one S atom on free-standing monolayer 1H-MoS2 with two S vacancies, one in each face and as close as they can be by rev-vdW-DF2 on r2SCAN+rVV10 geometries (remark: r2SCAN+rVV10 missed the one such barrier measured; bonds of the sheet break open; changing places with one of the sheet's atoms may be far easier; partly strain, at r2SCAN+rVV10's lattice constant) => energy relative to the free atom (at the transition state for passing through) -3.18 eV, energy relative to an adatom on the pristine sheet (at the transition state for passing through) -1.05 eV
gaseous MoCp2(NH2), name: amidobis(cyclopentadienyl)molybdenum by G0W0@ωB97X-D3(BJ)//ωB97X-D3(BJ) (remark: not checked against measurements) => binding energy of occupied level 7 (counted from the highest, with levels of like energy grouped) 9.1 eV, binding energy of occupied level 8 (counted from the highest, with levels of like energy grouped) 9.3 eV, binding energy of occupied level 9 (counted from the highest, with levels of like energy grouped) 9.7 eV, binding energy of occupied level 10 (counted from the highest, with levels of like energy grouped) 11.5 eV, binding energy of occupied level 11 (counted from the highest, with levels of like energy grouped) 12.3 eV, binding energy of occupied level 12 (counted from the highest, with levels of like energy grouped) 13.1 eV
MFM capacitor at V = 0 (film: Pca21 Hf₀.₅Zr₀.₅O₂ (001), both electrodes: Mo (110)), film of 8 cation layers, cation-ordered alloy, lattice-matched bcc Mo, sharp interfaces and one domain, cubic fluorite as the P = 0 reference, first metal plane of the top electrode made of Ti, P down, away from the top interface by TASK on r2SCAN+rVV10 geometries (remark: not checked against measurements) => shift of the top interface's electron barrier from the unmodified interface's -0.60 eV
the gas-phase insertion MoF5 + SiF2 → Mo(SiF3)F4 by ωB97X-D3(BJ) => Mo-F distance (broken bond, in the product) 3.46 Å, Mo-F Mayer bond order (broken bond, in the product) 0.00, Mo-Si distance (new bond in the product) 2.51 Å, Mo-Si Mayer bond order (new bond in the product) 0.95, Si-F distance (new bond in the product) 1.57 Å, Si-F Mayer bond order (new bond in the product) 1.21
c-BN, Zn substituting for B, charge 0, spin 1/2, about C3v symmetry, nucleus: N with 3 B at 1.50 to 1.53 Å and 1 Zn at 1.81 Å, 2.96 Å from the atom with the most spin, mean of 3 alike by PBEsol on HSE06 geometries => isotropic ¹⁴N hyperfine coupling a 0.61 MHz, axial ¹⁴N hyperfine coupling b (A∥ = a + 2b) 2.56 MHz, quadrupole coupling eQVzz/h of ¹⁴N -1.69 MHz, net spin on the atom (in its Voronoi cell) 0.042 electrons
SiH₄* dissociation to SiH₃* + H* on the (111) face of Si-terminated CoSi₂ carrying 6.3 CH₂CHCH₂ per nm², A = 1.12 nm² by harmonic transition-state theory on r2SCAN+rVV10//rev-vdW-DF2 (remark: the same calculation in rev-vdW-DF2 missed its lab check on clean surfaces' barriers; the barrier may be too high, as the path starts above the reactants' lowest state; the surface itself rearranges; the layer rearranges into a higher form than its reference, and a lower one may exist; the search may have missed a lower arrangement of the layer; the barrier may be too low, as DFT didn't follow the whole path) => log10 of the reaction probability per collision from the gas (300 °C, if the layer doesn't block it) -21.4
non-crystalline In–Ga–Zn oxide with [In]:[Ga]:[Zn] = 3:1:1, In atom (neighbours O at 2.06, 2.10, 2.14, 2.24 and 2.27 Å; nearest metal Zn at 3.22 Å; 2.65 Å from the defect) at interstitial H (charge +1; as a hydroxyl; nearest metals In at 2.5 Å, Ga at 2.6 Å, In at 2.7 Å, In at 2.7 Å and In at 2.7 Å) by HSE06 ΔSCF on r2SCAN geometries (remark: not checked against measurements; a learned potential made the glass; without the cell's charged background, about 0.2 eV higher per unit of positive charge) => core-level In 3d binding-energy shift (relative to its element's mean in the defect-free film) 0.47 eV
amorphous InGaZnO4 with 6.9 OH per nm², band of the bend of OH bonded to In and Zn (the lower in wavenumber of 2 such; one mode per cell) at the reacting site before the step O-H* + O-SiH2(NEt2)* → (O)2SiH2* + HNEt2 (earlier: SiH2(NEt2)2 binds at O-H and loses NEt2 as HNEt2), 1.2 nm² cell by r2SCAN+rVV10 (remark: such values missed their lab check in r2SCAN+rVV10; one small patch, and a learned potential made the glass; less sure, as it couples to atoms that were held) => harmonic wavenumber 610 cm-1